DFT results

According to DFT-r2SCAN, cubic Al5In3O12 [Ia-3d, #230] has a shear modulus of elasticity of 95.0 GPa, an elastic modulus (E) of 243 GPa, a Poisson ratio of 0.28, a crystal density of 5.38 g/cm³, a modulus of hydrostatic compression of 184 GPa and a universal elastic anisotropy index of 0.03.

According to r²SCAN+U shifted to the HSE06 gap, tetragonal MnCoNiF6 [P42nm, #102] has a refractive index n (λ → ∞) of 1.53, a high-frequency relative permittivity of 2.34, an index of refraction n for 589 nm light of 1.54, a Δn (long-wavelength limit) of 0.019, a birefringence (λ = 589 nm) of 0.018 and an Abbe number of 62.

According to DFT-r2SCAN, the 193Ir Mössbauer resonance in trigonal IrFeYO6 [P-31c, #163] has an Ir Mössbauer isomer shift with respect to iridium metal of 0.68 mm/s.

At the DFT-HSE06 level, triclinic UGd3O7 [P-1, #2] shows a highest Gd on-site moment magnitude within atom-centered spheres of 6.88 Bohr magnetons and a highest U on-site moment magnitude within atom-centered spheres of 0.86 Bohr magnetons.

According to DFT-r2SCAN, trigonal KCoAu3C6N6 [P312, #149] has a compression modulus of 35 GPa.

At the r²SCAN+U level, monoclinic PuBaLiO5 [C2/c, #15] shows a mean atomic volume of 15.9 Å³/atom.

According to DFT-HSE06, tetragonal Bi2CaF8 [I4/mmm, #139] has a calculated lowest direct bandgap of 5.37 eV, a calculated energy gap including spin-orbit interaction of 4.54 eV and a calculated SOC-corrected minimum direct gap of 4.77 eV.

At the DFT-r2SCAN level, orthorhombic Zn5PtHf6 [Immm, #71] shows a N(EF) with SOC of 0.65 per eV per atom and an E_coh (SOC) of 4.39 eV per atom.

According to DFT-r2SCAN, VIr2Pd [Amm2] has a ħω_p of 3.59 eV, a Fermi velocity vF (rms) of 3.14 ×10⁵ m/s, a ρ0 × λ of 14.0 ×10⁻¹⁶ Ω m², a lowest free-carrier plasma energy of 3.49 eV, a max. plasma freq. of 3.66 eV and a ρλ along the most favorable axis of 13.2 ×10⁻¹⁶ Ω m².

According to DFT-r2SCAN, orthorhombic RhRu6V5 [Immm, #71] has an average net Bader charge per V atom of 1.15 e, an average net Bader charge per Ru atom of -0.86 e and an average net Bader charge per Rh atom of -0.57 e.

At the DFT-r2SCAN level, orthorhombic In2NaF7 [Cmmm, #65] shows a density of states effective mass for electrons of 0.48 m0, a 300 K effective density of conduction-band states NC of 8.5e+18 per cm³, an energy difference between the first and second conduction bands of 3.21 eV, a valence-band hole effective mass of 5.2 m0, a hole density-of-states effective mass of 18 m0 and a valence band effective density of states Nv at 300 K of 2e+21 per cm³.

At the DFT-r2SCAN level, Pd6InTe2 [P-62m] shows a real part of the relative permittivity at 633 nm of -5.5 and an optical dielectric constant (imaginary part, 633 nm) of 22.